DFT results

Within r²SCAN, an In atom (neighbours O at 2.08, 2.16, 2.17, 2.22, 2.27 and 2.30 Å; nearest metal Zn at 3.01 Å; 4.14 Å from the defect) at an O vacancy with one H 2.1 Å away (charge 0; as H on metal; the missing O was bonded to 2 In and 1 Zn; the metals nearest to the vacant site are In at 2.1 Å, In at 2.1 Å, Zn at 2.4 Å, Zn at 3.6 Å and Zn at 3.6 Å) in low-density non-crystalline InGaZnO₄ (mass density 5.53 g/cm³) (remark: not checked against measurements; a learned potential made the glass; the structure isn't a minimum in HSE06; it may ionize in a larger cell; this method's Ga and In couplings were 30 to 70% too small in two measured radicals; the isotropic part lacks core polarization; this form is never the stable one in HSE06) is found to have an isotropic hyperfine parameter a for In-115 of 159 MHz, a weakest principal hyperfine coupling to the indium-115 nucleus of 156 MHz, a ¹¹⁵In A-tensor principal value (middle by absolute value) of 156 MHz and a largest-magnitude eigenvalue of the In-115 hyperfine matrix of 165 MHz.

Within r²SCAN, an In atom (neighbours O at 2.08, 2.13 and 2.14 Å; nearest metal Zn at 2.78 Å; 2.48 Å from the defect) with the most spin in its sphere at an O vacancy holding one H (charge 0; as H on metal; the missing O was bonded to 1 In and 2 Zn; nearest metals Zn at 1.6 Å, In at 2.1 Å, In at 2.5 Å, Ga at 3.0 Å and Zn at 3.0 Å) in amorphous multicomponent oxide with In, Ga and Zn cations in a mole ratio of 1:1:4 (remark: not checked against measurements; a learned potential made the glass; this method's Ga and In couplings were 30 to 70% too small in two measured radicals; the isotropic part lacks core polarization; this form is never the stable one in HSE06) is found to have an isotropic hyperfine parameter a for In-115 of 7119 MHz, a weakest principal hyperfine coupling to the indium-115 nucleus of 7016 MHz, a ¹¹⁵In A-tensor principal value (middle by absolute value) of 7019 MHz and a largest-magnitude eigenvalue of the In-115 hyperfine matrix of 7322 MHz.

An In atom (neighbours O at 2.08, 2.11, 2.14, 2.17 and 2.20 Å; nearest metal Zn at 3.06 Å; 4.86 Å from the defect) at an O vacancy with one H 2.7 Å away (charge 0; as H on metal; the missing O was bonded to 2 In and 2 Zn; the metals nearest to the vacant site are In at 2.0 Å, Zn at 2.0 Å, In at 2.2 Å, Zn at 2.7 Å and Ga at 3.6 Å) in amorphous multicomponent oxide with In, Ga and Zn cations in a mole ratio of 5:1:6 was studied in r²SCAN (remark: not checked against measurements; a learned potential made the glass; this method's Ga and In couplings were 30 to 70% too small in two measured radicals; the isotropic part lacks core polarization; this form is never the stable one in HSE06), where its isotropic hyperfine parameter a for In-115 equals 33.4 MHz, its weakest principal hyperfine coupling to the indium-115 nucleus equals 32.2 MHz, its ¹¹⁵In A-tensor principal value (middle by absolute value) equals 32.2 MHz and its largest-magnitude eigenvalue of the In-115 hyperfine matrix equals 35.8 MHz.